First-principles data

r²SCAN run on InS (indium monosulfide) in No. 58, uniaxial strain ε = +1.5% along [100] finished: hole mass (harmonic mean over directions) = 0.603 m_e, energy relative to the unstrained cell = 0.150 meV/atom, uniaxial stress, positive in tension = 0.166 GPa
HLE16 run on CdBe₄S₃Te₂ in No. 44, sheared by +2.25% between the [001] and [100] axes finished: hole mass (harmonic mean over directions) = 0.557 m_e
r²SCAN run on MgHg₃S₄ in No. 215 finished: hole mass (harmonic mean over directions) = 0.266 m_e, shear modulus (Hill average) = 15.74 GPa, Young's modulus (Hill average) = 43.35 GPa, elastic constant C11 = 70.15 GPa, elastic constant C12 = 53.01 GPa
GGA-PBEsol run on SnPtO4 in I41md finished: hole mass (harmonic mean over directions) = 2.016 m_e